{"compound": "Na4FeAl3O8", "space_group": "P1", "method": "HSE06", "size of the largest magnetic moment inside any iron atomic sphere [Bohr magnetons]": 3.82, "size of the largest magnetic moment inside any oxygen atomic sphere [Bohr magnetons]": 0.16}
{"compound": "Ta2O3(SeO4)2", "space_group": "R-3m, No. 166", "method": "r2SCAN+rVV10", "hole eff. mass (ab plane) [mₑ]": 2.5, "mh* along c [mₑ]": 21}
{"compound": "B2 TiRh", "method": "r2SCAN", "imaginary part of the interband dielectric function at 3 eV": 20, "imaginary part of the interband dielectric function at 5 eV": 13}
{"compound": "CaC2O2N2", "space_group": "R3c, No. 161", "method": "r2SCAN", "average Bader charge of Ca [e]": 1.66, "average Bader charge of C [e]": 1.86, "average Bader charge of O [e]": -1.33, "average Bader charge of N [e]": -1.36}